DFT results

* GeZrO4 (Pc): PBEsol lowest Γ-point phonon frequency excluding acoustic modes (imaginary reported as negative) 107.7 1/cm, average electronic part of the relative permittivity 4.964, orientationally averaged refractive index in the long-wavelength limit 2.228
* TaNb4N5 (Amm2), -0.8% biaxial strain in the (001) plane: PET-MAD-S 1.6 (machine-learned potential) strain energy 2.798 meV atom⁻¹, mean in-plane stress (negative in compression) -5.148 GPa
* Ba3ZnP2O (P4/mmm): SevenNet-l3i5 (machine-learned potential) formation energy per atom -1.29 eV/atom
* Si3GeSn2 (Imm2): MACE-MPA-0 (machine-learned potential) compression modulus 63 GPa
* TmLa (P-6m2): PBE atomic volume 36.0 Å³ per atom
* Cu2CdGeTe4 (I-4), +0.75% biaxial strain in the (110) plane: PBE c-axis length 12.50 angstrom, theoretical density 5.707 g/cm³, average nearest-neighbor distance ⟨d_NN⟩ 2.640 angstrom, shortest Ge–X distance (X in the first shell) 2.700 angstrom, longest Ge bond length in the first coordination shell 2.709 angstrom, strain perpendicular to the (110) plane -0.588 %; vs experimental value: unstrained Cu2CdGeTe4 (stannite, I-42m): density 6.12 g/cm³ (300 K, X-ray)
* K2ClBr (R-3m): WC theoretical electronic band gap 4.71 eV
* CoNiB2 (Amm2): PBE formation energy per atom -0.31 eV/atom
* Ga7CCl12 (R-3): PET-MAD-S 1.6 (machine-learned potential) elastic stiffness c44 12.17 GPa
* NaAgS (Pnma), at 2 GPa: PW91 (remark: doubtful: the gap is so narrow that the bands may be crossed or inverted) theoretical minimum direct band gap 0.137 eV
* VNbO4 (Pc): PBE (remark: doubtful: it includes the strain energy of another functional's geometry) formation energy per atom -2.49 eV/atom
* LaHO2 (P21/m), -1.5% biaxial strain in the (001) plane: PBEsol directionally averaged hole effective mass (harmonic mean) 2.994 mₑ, strain energy 3.111 meV atom⁻¹, mean in-plane stress (negative in compression) -2.362 GPa
* bismuth scandate (R3c), -1.5% biaxial strain in the (0001) plane: PBEsol theoretical electronic band gap 3.08 eV
* SnSi2Ge3 (I-4m2): MACE-MPA-0 (machine-learned potential) Hill shear modulus 28.15 GPa, VRH-averaged elastic modulus E 73.61 GPa, elastic stiffness c11 106.8 GPa, elastic stiffness c12 35.68 GPa, elastic stiffness c13 50.70 GPa, elastic stiffness c33 86.40 GPa
* Co5Pd3Pb2Ge2 (Pmm2), at 4.5 GPa: PBE atomic volume 14.3 Å³ per atom
* Co10Pd5Ni (Pm): RPBE magnetization M 1.27 μ_B/atom
* RbK2Mn2F7 (I4/mmm), +0.5% biaxial strain in the (001) plane: MACE-MPA-0 (machine-learned potential) (remark: not the ground state) strain energy 0.226 meV atom⁻¹, mean in-plane stress (negative in compression) 0.420 GPa
* AuSbSn2 (P-3m1): PET-OMat-S (machine-learned potential) atomic volume 27.6 Å³ per atom
* FePtNi2 (P-6m2), +2.4% uniaxial strain along [1-100]: LDA theoretical electronic band gap 0.00 eV
* Ga4AlAsPSb3 (Cm), +3% uniaxial strain along [001]: PBE unit-cell edge length a 14.04 angstrom, b 4.206 angstrom, c-axis length 10.67 angstrom, theoretical density 4.747 g/cm³, average nearest-neighbor distance ⟨d_NN⟩ 2.547 angstrom, shortest As–X distance (X in the first shell) 2.527 angstrom
* MgIn (R-3m): PBEsol theoretical density 5.068 g/cm³, average nearest-neighbor distance ⟨d_NN⟩ 3.047 angstrom, unit-cell edge length a 3.340 angstrom, c-axis length 14.16 angstrom, Mg-site bond length averaged over the 6 nearest neighbours 3.047 angstrom
* elemental silver: PBE electronic density of states near the Fermi level (within about 0.2 eV) 0.274 states/eV per atom, avg. Fermi velocity v_F 13.95 10⁵ m/s, Hill shear modulus 27.51 GPa, VRH-averaged elastic modulus E 74.96 GPa, elastic stiffness c44 41.56 GPa, transverse wave speed c_T in a polycrystalline solid 1.655 km s⁻¹; vs experimental value: shear modulus 27 GPa, Young's modulus 82.7 GPa (isotropic), C44 46.1 GPa (A1, single crystal, 298 K, adiabatic), transverse speed of sound 1590 m/s (from measured elastic properties)
* TiVO4 (Imm2): AM05 magnetization M 0.16 μ_B/atom
* InSn2NbO6 (P4/mmm), on the lattice of InPb2NbO6: PBE directionally averaged hole effective mass (harmonic mean) 0.702 mₑ